Simulation summary

| Formula | Symmetry | System | Method | Remark | Result |
|---|---|---|---|---|---|
| TiAgF6 | P-1 | neutral Cu interstitial, 32-atom cell | DFT (PBEsol) | - | highest spin magnetic moment among all atomic sites 0.763 Bohr magnetons |
| Ga2 In2 S1 Te3 | R3m | neutral Ga(Te) (next to 6 Ga), 32-atom supercell, referenced to the pure elements | r2SCAN meta-GGA | doubtful | E_f 0.93 eV |
| Al3 Ge2 Sc2 | C2/m | - | r2SCAN+SOC | doubtful: it includes the strain energy of another functional's geometry | enthalpy of formation -0.53 eV atom⁻¹ |
| HfSeHBr | R3m | sheet, 2 layers | rVV10 | - | calculated minimum vertical band gap 1.102 eV |
| Cu1 F6 Li1 Na1 (11-20) surface | P312 | 10.1 Å slab | r2SCAN+D3(BJ)-ATM | - | N(E) within ~0.2 eV of E_F 0.301 states/eV per atom; spin polarization near the Fermi level -2.52 %; highest spin magnetic moment among all atomic sites 1.011 Bohr magnetons |
| dilead trioxide (Pb2O3) | - | (001) film, approximately 9 Å thick, with Si on the outermost Pb sites | DFT (PBEsol) | - | EA 5.53 eV |
| Al3 As2 Ga3 P4 | Cm | neutral V(Al) (next to 4 P), supercell size: 36 atoms | r2SCAN meta-GGA | doubtful: the moment doesn't fit the electron count, so bands are partly filled on this k-mesh | total spin moment per cell 1.222 Bohr magnetons; highest spin magnetic moment among all atomic sites 0.371 Bohr magnetons |
| C6 Hf5 Ti1 | P4/mmm | - | r2SCAN-L | - | N(E) within ~0.4 eV of E_F 0.137 states/eV per atom |
| As1 In3 P2 | Pm | neutral In(As) (site 2 of 2), supercell size: 24 atoms | HSE06 hybrid DFT | - | calculated occupied-unoccupied gap 0.000 eV |
| Al5 Mo1 | C2/c | Mn(Mo), 1 out of 6 | HSEsol | - | N(E) within ~0.4 eV of E_F 0.225 states/eV per atom; spin polarization near the Fermi level 9.76 %; total spin moment per cell 2.138 Bohr magnetons; highest spin magnetic moment among all atomic sites 3.456 Bohr magnetons |
| cadmium(II) selenide (CdSe) | P42/mnm | (110) face, 7.9 Å slab | HISS | doubtful: it includes the strain energy of another functional's geometry | surface energy 0.32 J m⁻² |
| Ga2 In2 Se3 Te1 | Pm | - | r2SCAN+D3(BJ)-ATM | - | m_e* 0.13 m₀ |
| Cd1 K2 Sn1 | Cmcm | neutral Cd(i), supercell size: 32 atoms | HSE06 hybrid DFT | - | calculated largest energy gap near the Fermi level 0.249 eV; calculated occupied-unoccupied gap 0.249 eV |
| Mo1 Re1 S2 Se2 | Pm | sheet, 2L | r2SCAN+rVV10 | - | WF 4.42 eV |
| Ba1 Ga2 Ir1 Pt1 (100) surface | P4/nmm | 10.9 Å slab | optB88-vdW | - | WF 3.21 eV |
| Sr2Rh3Sn | R-3m | Ba substituting for Sr, 1 in 8 | rev-vdW-DF2 | - | N(E) within ~0.4 eV of E_F 0.715 states/eV per atom |
| Zr3Au | P4/mmm | (110) surface, 6.8 Å film | r2SCAN+SOC | - | WF 3.83 eV |
| Cl6 Fr2 In1 Sc1 (110) surface | Fm-3m | 15.4 Å slab | r2SCAN meta-GGA | - | EA 3.02 eV |
| C16N8H48Br3Cl | P1 | - | r2SCAN meta-GGA | - | Hill-averaged shear modulus G_H 5.54 GPa; modulus of elasticity (Hill average) 14.29 GPa; formation energy referenced to the P21/c phases of C4N2H12Br and C4N2H12Cl 0.218 meV atom⁻¹; ν_H 0.291; longitudinal sound speed in the polycrystalline material 3.520 km/s; transverse acoustic velocity v_T in polycrystalline form 1.911 km/s |
| Zr2SbP | P63/mmc | (11-20) surface, 7.6 Å film | DFT (PBEsol) | - | WF 4.04 eV |
| SrSiV2O8 | P-3 | - | r2SCAN meta-GGA | doubtful | directional harmonic mean hole mass ⟨1/m_h*⟩⁻¹ 1.813 m₀ |
| EuRh2Ge2 | I4/mmm | (100) surface, 6.2 Å film | DFT (PBEsol) | - | WF 4.06 eV |
| Ag1 Zr5 | P4/mmm | - | MEAM (force field) | - | bulk elastic modulus 98 GPa |
| ScCoBN | P4/nmm | In substituting for Sc, 1 in 8 | r2SCAN+SOC | - | ΔE_sub 5.05 eV |